1. intermetallic PdAuAg4 [C2/m], neutral gold on the palladium site (AuPd), supercell of 36 atoms: GGA-PBEsol D(E) averaged from about 0.4 eV below to about 0.4 eV above EF 0.293 states/eV per atom
2. intermetallic RuCuAl3 [I4mm], (110) slab, t_film = 8.8 Å: LDA (remark: doubtful) D(E) averaged from about 0.2 eV below to about 0.2 eV above EF 0.397 states/eV per atom
3. VMo4 [C2/m], (010) surface, 8.7 Å film: HSEsol+SOC (remark: doubtful: it includes the strain energy of another functional's geometry) γ_surf 3.45 J m⁻²
4. CoPt3Cu2 [Pmm2], (110) surface, 4.3 Å film: r²SCAN computed E_gap 0.00 eV
5. intermetallic TaPd3 [P2_1/m]: r²SCAN length of lattice vector a 4.860 angstrom, length of lattice vector b 5.496 angstrom, c-axis lattice parameter 9.265 angstrom
6. Y8CSe3S4 [R-3m], neutral vacant yttrium site (VY) (next to 3 S and 3 Se), pure-element reservoirs, 32-atom supercell: GGA-PBEsol formation energy E_f 1.61 eV
7. Heusler AlCo2Ti, molybdenum-for-titanium substitution (MoTi), 1/8 substitution: r²SCAN length of lattice vector a 5.812 angstrom, avg. dopant–NN distance (8 neighbors) 2.501 angstrom, ΔV/V (per-atom volumes) 0.639 %
8. Zr2CoNiBi2 [P-4m2]: LDA V/N 19.2 Å^3/atom
9. intermetallic FeCoPt2 [I4/mmm]: HSE computed E_gap 0.00 eV
10. intermetallic TiNbGa6 [P4/mmm], lead-for-gallium substitution (PbGa) (next to 8 Ga and 4 Nb), 1/24 substitution: HSE (remark: doubtful: it includes the strain energy of another functional's geometry) substitution energy E_sub 2.35 eV
11. yttrium silver aluminum germanide (YAgAl4Ge2) [R-3m], lead-for-silver substitution (PbAg), 1/4 substitution: PET-OMat-S (machine-learned potential) substitution energy E_sub 2.16 eV
12. Zn4Sn4Te5Se3 [Cmm2]: rev-vdW-DF2 average distance between Te and its 4 nearest neighbours 2.863 angstrom
13. intermetallic VIr8Ni2 [P-1], copper-for-iridium substitution (Cu_{Ir}) (site 4 of 4), 1/24 substitution: PET-MAD-S 1.6 (machine-learned potential) substitution energy E_sub 0.44 eV
14. yttrium tungsten carbide (YWC2) [Pnma], (110) slab, t_film = 7.2 Å: WC D(E) averaged from about 0.2 eV below to about 0.2 eV above EF 0.418 states/eV per atom
15. Hf2IrCo2 [P4/mbm]: r²SCAN formation enthalpy -0.43 eV atom⁻¹
16. TiVCN [R3m], oxygen-for-nitrogen substitution (O_{N}) (next to 6 Ti), 1/8 substitution: r2SCAN+D3(BJ) substitution energy E_sub -1.67 eV
17. Ga2In3PSb4 [R3m], (11-20) slab, t_film = 8.8 Å: GGA-PBEsol ionization potential (IP) 4.71 eV
18. 2H-stannic sulfide [P-3m1], copper-for-tin substitution (CuSn), 1/9 substitution: r2SCAN+rVV10 length of lattice vector a 3.634 angstrom, c-axis lattice parameter 5.885 angstrom, avg. dopant–NN distance (6 neighbors) 2.418 angstrom, ΔV/V (per-atom volumes) -2.761 %
19. intermetallic LaAg2AlIn [P4/mmm]: r²SCAN formation enthalpy -0.38 eV atom⁻¹
20. CrPt4 [I4/m]: vdW-DF2 magnetic moment 0.55 μ_B/atom
21. zirconium niobium carbide (ZrNb2C2) [Immm], (100) slab, t_film = 8.1 Å: r2SCAN+SOC computed E_gap 0.00 eV
22. intermetallic Co5Pd3 [R3m], (11-20) slab, t_film = 5.2 Å: r²SCAN computed E_gap 0.00 eV
23. PtGeTe [Pca2_1], (010) slab, t_film = 6.3 Å: HISS EA 4.59 eV
24. V2WSi6 [C222], neutral V-on-Si antisite (10-fold site), 36-atom cell, from the pure elements: rev-vdW-DF2 (remark: doubtful: it includes the strain energy of another functional's geometry) formation energy E_f 1.09 eV